Calculated properties

Task: estimate the DFT-r2SCAN result for the Ag2CuVO4(11-2) surface (No. 9).
Answer: surface energy 0.51 J/m2